1. MgPdI4 in P-1: DFT (LDA) shear modulus 9 GPa, Young's modulus 22 GPa